First-principles data

According to RPBE, an individual Co adatom on top of the second pseudomorphic Co layer on Cu(111) (remark: the same calculation in r2SCAN+rVV10 missed its lab check on metal adatoms; the added element's arrangement is assumed) has an adatom binding energy relative to the free atom (negative = bound) of -3.425 eV.